formula  space group  system  method  remark  work function [eV]
CaYS2  P4/mmm  (110) surface, 11.0 Å film  DFT (PBEsol)  doubtful  2.2
Zr3Au2In  P4/mmm  (110) surface, 8.7 Å film  r²SCAN+SOC  -  3.9
LaPtAlSi2(100) surface  I4mm  8.7 Å film  hybrid DFT (HSE06)  -  4.1
TiTaMo2(110) surface  P4mm  4.4 Å film  HISS  -  4.6
gallium nitride  -  thin (110)-oriented layer, about 8 Å thick, with In for the outermost Ga  vdW-DF3-opt1  doubtful  4.0
BaScP(100) surface  P4/nmm  10.5 Å film  DFT (r2SCAN)  -  2.9
Sc3AgIn2(110) surface  P4/mmm  7.1 Å film  DFT (LDA)  -  3.6
La3FeAl3Si2(10-10) surface  P-62m  6.1 Å film  hybrid DFT (HSE06)  -  2.7
Sc2CuS  -  thin (110)-oriented layer, about 10 Å thick (on the ordered crystal's own axes), with Lu for the outermost Sc  hybrid DFT (HSE06)  -  3.0
WInO4(010) surface  Cmmm  14.1 Å film  BEEF-vdW  -  4.7
BaLa2Zn3(101) surface  P4/mmm  14.3 Å film  r²SCAN+SOC  -  2.7
Nb2Rh3Zn(110) surface  P4/mmm  8.1 Å film  hybrid DFT (HSE06)  -  4.5